DFT results

crystal  symmetry  functional  remark  heat of formation [eV per atom]
Ta2V3N5  P-6m2  DFT (r2SCAN)  -  -1.29
In2AlAs2Sb  Imm2  PET-OMat-S (machine-learned potential)  -  -0.22
Mg₂Pb₄Se₅Te  P3m1  hybrid DFT (HSE06)  -  -0.69
V₈Ir  I4/mmm  vdW-DF-C09  doubtful: it includes the strain energy of another functional's geometry  -0.24
Cr₂RuIr₅  I4/mmm  PET-OMat-S (machine-learned potential)  -  -0.17
Al₄LaY  F4̄3m  DFT (PBEsol)  -  -0.51
Lu2C3N6  C2/m  DFT (r2SCAN)  -  -0.93
Ag₂TiCl₆  R3̄  AM05  -  -0.98
Ba₃SrBi₂O  Immm  PBEsol+D3  -  -1.66
Ca2AgGaTe4  I-42m  DFT (PBEsol)  -  -0.72
ZnHg₄S₄Te  I4̄  mBEEF  -  -0.30
Ta4MoPd  P4/mmm  DFT (PBEsol)  -  -0.13
Al₆MoWCo₄  I4/mmm  DFT (r2SCAN)  -  -0.36
Ag₃SeF  R3  DFT (r2SCAN)  -  -0.53
Mg₃Pt₆Co₂Ni  C2/m  MACE-MPA-0 (machine-learned potential)  -  -0.44
ZnB2SiO6  R-3  hybrid DFT (HSE06)  -  -2.36